the gas-phase dissociation BiH3 → BiH2 + H was studied in r²SCAN-D4//ωB97X-D3(BJ) (remark: not checked against measurements), where its bond dissociation energy at 0 K equals 2.43 eV. MgCo6Ge6 [P6/mmm] (r2SCAN structure) was studied in LAK, where its ballistic conductance per area (across the (0001) plane) equals 0.804 ×10¹⁵ S/m², its ballistic conductance per area (across the (10-10) plane) equals 0.191 ×10¹⁵ S/m², its ballistic conductance per area (across the (11-20) plane) equals 0.195 ×10¹⁵ S/m² and its ballistic conductance per area (across the (10-11) plane) equals 0.447 ×10¹⁵ S/m². Within HSE06 on r²SCAN geometries, a Ga atom (neighbours O at 1.82, 1.82 and 1.87 Å; nearest metal In at 2.97 Å; 1.96 Å from the defect) with the most spin in its sphere at an O vacancy (charge +1; the missing O was bonded to 2 In and 1 Ga; nearest metals In at 2.0 Å, Ga at 2.0 Å, In at 2.7 Å, Ga at 2.9 Å and Zn at 3.3 Å) in reduced-density amorphous InGaZnO4 (ρ = 5.53 g cm⁻³) (remark: not checked against measurements; a learned potential made the glass; this method's Ga and In couplings were 30 to 70% too small in two measured radicals; the isotropic part lacks core polarization; this form is never the stable one in HSE06) is found to have an isotropic ⁶⁹Ga hyperfine coupling of 883 MHz, a principal ⁶⁹Ga hyperfine value (smallest in size) of 827 MHz, a principal ⁶⁹Ga hyperfine value (middle in size) of 829 MHz and a principal ⁶⁹Ga hyperfine value (largest in size) of 995 MHz. Within detailed balance with unit sticking on rev-vdW-DF2, the CH2CH2CH2CH2CH2CH2 ring adsorbed on Co(0001) (remark: this method missed its lab check on binding energies) is found to have a log10 of the desorption rate constant in s⁻¹ (200 °C) of 9.1, a log10 of the desorption rate constant in s⁻¹ (300 °C) of 10.2 and a log10 of the desorption rate constant in s⁻¹ (400 °C) of 10.8.